| formula | space group | functional | result |
|---|---|---|---|
| Na3SnSiO4(BO3) | P21/m | r²SCAN | average Bader volume of Na 8.7 Å3; average Bader volume of Sn 10.0 Å3; average Bader volume of Si 2.8 Å3; average Bader volume of B 1.8 Å3; average Bader volume of O 16.8 Å3 |
| BiHgO₂Br | P2₁/m, monoclinic | r²SCAN+rVV10 | average Bader volume of Bi 21.7 Å3; average Bader volume of Hg 20.0 Å3; average Bader volume of O 13.6 Å3; average Bader volume of Br 33.3 Å3 |